Calculated properties

* thermal ALD of RuAl on Al-terminated RuAl(100) from Ru(chd)(CO)3, then Al(N(CH3)2)3, then H2, doses: 10 Pa for 2 s then 100 Pa for 10 s then 100 Pa for 10 s, with 5 s purges, chd: 1,3-cyclohexadiene: a mean-field microkinetic model on RPBE//rev-vdW-DF2 (worse than guessing on published processes) (remark: this model missed its lab check; growth from the precursor alone may be false; the model has no sink for the precursor's carbon, so any that stays limits growth; no growth of RuAl; that may be false, as this functional puts deposition too far uphill; the co-reactant alone keeps depositing its own metal; not yet steady) net per-cycle Al growth at 200 °C 0.22 atoms/nm², net per-cycle Ru growth at 200 °C 0.00 atoms/nm²